At the r²SCAN+U level, FeSn(PO4)2 (P21/m) (300 K) shows an a-axis lattice thermal conductivity of 6.1 W/mK, a κ_L,b of 6.3 W/mK and a c-axis lattice thermal conductivity of 5.0 W/mK.
At the r²SCAN level, Lu15ScO24 (C2) (300 K) shows a lattice thermal conductivity (k_L) of 11 W/mK, a monoisotopic lattice thermal conductivity of 11 W/mK, a κ_lat (grain size 100 nm) of 4.9 W/mK, a phononic thermal diffusivity of 4.4 mm²/s, a constant-volume heat capacity of 2.42 MJ/(m³ K) and a heat-capacity-weighted anharmonic phonon linewidth as a percentage of frequency of 1.3.